InAsF6 in R-3 by HSE06 hybrid DFT -> theoretical band gap 4.78 eV
Sc2AsTe in P63/mmc by r2SCAN meta-GGA -> resistivity at 300 K of a square wire 8 nm wide in r2SCAN 30.0 μΩ cm
CsYBr3 in P63/mmc by r2SCAN+rVV10 -> energy of formation -1.97 eV/atom
ZrRhBi in F-43m by r2SCAN+D4 -> energy of formation -0.83 eV/atom